Simulation summary

Within PBE+D3(BJ), Zn3S2Se (#156) (-4.5% biaxial strain in the (0001) plane) is found to have an energy difference ΔE with respect to the unstrained lattice of 36.77 meV/atom and a mean in-plane stress (negative in compression) of -6.568 GPa.